Calculated properties

amorphous Ga-Zn mixed oxide with a molar Ga-to-Zn ratio of 1:5, Zn atom (neighbours O at 1.86, 1.91 and 2.02 Å; nearest metal Ga at 2.92 Å), quenched, defect-free, sample ID 4 | LAK ΔSCF on r2SCAN geometries (remark: not checked against measurements; a learned potential made the glass) | Zn 2p binding energy relative to the average for zinc in the defect-free film 0.65 eV
amorphous In-Ga-Zn oxide (In:Ga:Zn = 3:1:1), Zn atom (neighbours O at 1.94, 1.98 and 2.08 Å; H at 1.61 Å; nearest metal Ga at 2.87 Å; 1.61 Å from the defect) at an O vacancy with one H 2.7 Å away (charge -1; as H on metal; the missing O was bonded to 2 In and 1 Ga; the metals nearest to the vacant site are In at 1.5 Å, Ga at 1.7 Å, In at 2.9 Å, Zn at 3.2 Å and In at 3.3 Å) | r2SCAN ΔSCF (remark: not checked against measurements; a learned potential made the glass; metals trap two of the electrons, and in HSE06 such forms are almost never as stable as charge +1; includes a lasting rearrangement of the glass; without the cell's charged background, about 0.2 eV higher per unit of positive charge) | Zn 2p binding energy relative to the average for zinc in the defect-free film -0.18 eV
amorphous indium gallium zinc oxide with an atomic ratio of In:Ga:Zn = 2:1:3, Zn atom (with a share of the trapped electrons; neighbours O at 2.01, 2.05 and 2.17 Å; nearest metal In at 2.77 Å; 4.71 Å from the defect) at interstitial H (charge -1; as a hydroxyl; nearest metals Zn at 2.2 Å, In at 2.4 Å, In at 2.6 Å, Zn at 2.7 Å and Zn at 2.8 Å) | LAK ΔSCF on r2SCAN geometries (remark: not checked against measurements; a learned potential made the glass; it may ionize in a larger cell; metals trap two of the electrons, and in HSE06 such forms are almost never as stable as charge +1; without the cell's charged background, about 0.2 eV higher per unit of positive charge) | Zn 2p binding energy relative to the average for zinc in the defect-free film -0.43 eV
amorphous In-Zn mixed oxide with a molar In-to-Zn ratio of 1:3, Zn atom (neighbours O at 1.95, 1.98 and 2.05 Å; H at 1.70 Å; nearest metal In at 3.03 Å; 1.7 Å from the defect) at an O vacancy holding one H (charge -1; as H on metal; the missing O was bonded to 1 In and 3 Zn; nearest metals Zn at 1.5 Å, Zn at 1.9 Å, In at 2.2 Å, Zn at 2.7 Å and Zn at 2.9 Å) | HSE06 ΔSCF on r2SCAN geometries (remark: not checked against measurements; a learned potential made the glass; it may ionize in a larger cell; metals trap two of the electrons, and in HSE06 such forms are almost never as stable as charge +1; without the cell's charged background, about 0.2 eV higher per unit of positive charge) | Zn 2p binding energy relative to the average for zinc in the defect-free film 0.10 eV